First-principles data

InAlP$_2$ (P$\bar{4}$m2), Re dopant on an In site / DD-RSH-CAM / lowest thermodynamically stable charge state: -1 e
InAl$_3$P$_4$ (P$\bar{4}$3m), Sb dopant on an Al site, ordered phase of the alloy / r²SCAN with HSE06 band edges (remark: a charge may not be stable) / lowest thermodynamically stable charge state: -1 e
MgZnO$_2$ (Pmc2$_1$), Ar interstitial, ordered phase of the alloy / hybrid DFT (HSE06) (remark: the carriers may be the host's own; a lower state may be missing; this method missed its lab check) / lowest thermodynamically stable charge state: 0.00 e
ferroelectric LiTaO3 (R3c), Ag on Ta's site / DD-RSH-CAM (remark: a further charge may be stable) / lowest thermodynamically stable charge state: -4 e
cubic BAs (F-43m), Ir on B's site / hybrid DFT (HSE06) / lowest thermodynamically stable charge state: -1 e
ferroelectric LiNbO$_3$ (R3c), Na dopant on a Nb site / hybrid DFT (HSE06) / lowest thermodynamically stable charge state: -4 e
rhombohedral YOF (R$\bar{3}$m), Gd dopant on an Y site / hybrid DFT (HSE06) (remark: the carriers may be the host's own; a charge may not be stable; a further charge may be stable) / lowest thermodynamically stable charge state: -2 e
m-HfO$_2$, Mo dopant on a Hf site / hybrid DFT (HSE06) (remark: a charge may not be stable; a further charge may be stable) / lowest thermodynamically stable charge state: -4 e
Ga$_3$AlP$_4$ (P$\bar{4}$3m), Re dopant on a Ga site, ordered phase of the alloy / DD-RSH-CAM / lowest thermodynamically stable charge state: -1 e
Si$_2$CN$_4$ (Aea2), Ga dopant on a C site / r²SCAN with HSE06 band edges (remark: a further charge may be stable; the carriers may be the host's own; a charge may not be stable; this method missed its lab check) / lowest thermodynamically stable charge state: -3 e
zinc blende ZnS, As interstitial / r²SCAN with HSE06 band edges (remark: a lower state may be missing; a further charge may be stable) / lowest thermodynamically stable charge state: -1 e
α-AlF$_3$ (R$\bar{3}$c), Ag interstitial / hybrid DFT (HSE06) (remark: a lower state may be missing; the guest may have taken a host atom's site; a further charge may be stable; this method missed its lab check) / lowest thermodynamically stable charge state: -1 e
cubic La2O3 (Ia-3), interstitial Cl / hybrid DFT (HSE06) (remark: a lower state may be missing; a further charge may be stable; the guest may have taken a host atom's site; this method missed its lab check) / lowest thermodynamically stable charge state: -1 e